Simulation summary

In4HgSb4Te (space group R3m, No. 160); DFT-PBEsol; atomic volume: 34.7 Å³ per atom